Calculated properties

r2SCAN+rVV10 predicts that Rh<sub>3</sub>Te<sub>8</sub> [R-3, #148] has a volume of 24.5 Å³ per atom.